When orthorhombic Mn-Fe-Rh compound Mn3FeRh4 in Pmmm is calculated with r2SCAN, the iron electric field gradient (Vzz) is -1.13 ×10²¹ V/m² and the EFG asymmetry parameter η at the Fe site is 0.24.
We ran r2SCAN+U on LiCo(SO4)F in P-1 and found that its lithium electric field gradient (Vzz) is -0.126 ×10²¹ V/m², its EFG asymmetry parameter η at the Li site is 0.72, its magnitude of the Li quadrupole coupling constant is 0.121 MHz, its highest-frequency Li NQR line is 0.066 MHz, its sulfur electric field gradient (Vzz) is -1.06 ×10²¹ V/m² and its EFG asymmetry parameter η at the S site is 0.19.
We ran r2SCAN on orthorhombic niobium molybdenum boride NbMoB in Cmcm and found that its niobium electric field gradient (Vzz) is 2.03 ×10²¹ V/m², its EFG asymmetry parameter η at the Nb site is 0.15, its magnitude of the Nb quadrupole coupling constant is 15.7 MHz, its highest-frequency Nb NQR line is 2.62 MHz, its molybdenum electric field gradient (Vzz) is 1.74 ×10²¹ V/m² and its EFG asymmetry parameter η at the Mo site is 0.13.
We ran r2SCAN on hexagonal calcium rhodium gallium silicide CaRh3GaSi in P-6m2 and found that its gallium electric field gradient (Vzz) is -7.15 ×10²¹ V/m², its EFG asymmetry parameter η at the Ga site is 0.00, its magnitude of the Ga quadrupole coupling constant is 29.6 MHz, its highest-frequency Ga NQR line is 14.8 MHz, its silicon electric field gradient (Vzz) is -3.48 ×10²¹ V/m² and its EFG asymmetry parameter η at the Si site is 0.00.
We ran r2SCAN+rVV10 on monoclinic HgAuAsS3 in Cc and found that its arsenic electric field gradient (Vzz) is -19.2 ×10²¹ V/m², its EFG asymmetry parameter η at the As site is 0.09, its magnitude of the As quadrupole coupling constant is 144 MHz and its highest-frequency As NQR line is 72.2 MHz.
We ran r2SCAN+U on triclinic FeV(P2O7)2 in P1 and found that its iron electric field gradient (Vzz) is 1.60 ×10²¹ V/m², its EFG asymmetry parameter η at the Fe site is 0.35, its vanadium electric field gradient (Vzz) is -3.36 ×10²¹ V/m², its EFG asymmetry parameter η at the V site is 0.48, its magnitude of the V quadrupole coupling constant is 4.23 MHz and its highest-frequency V NQR line is 0.884 MHz.
We ran r2SCAN on orthorhombic hafnium nickel phosphide HfNi5P4 in Immm and found that its hafnium electric field gradient (Vzz) is 9.15 ×10²¹ V/m², its EFG asymmetry parameter η at the Hf site is 0.05, its magnitude of the Hf quadrupole coupling constant is 745 MHz and its highest-frequency Hf NQR line is 160 MHz.
When tetragonal Ca-Ni-Cu-Ga compound CaNiCuGa2 in I-4m2 is calculated with r2SCAN, the calcium electric field gradient (Vzz) is -0.86 ×10²¹ V/m², the EFG asymmetry parameter η at the Ca site is 0.00, the magnitude of the Ca quadrupole coupling constant is 0.847 MHz, the highest-frequency Ca NQR line is 0.181 MHz, the nickel electric field gradient (Vzz) is -0.40 ×10²¹ V/m² and the EFG asymmetry parameter η at the Ni site is 0.00.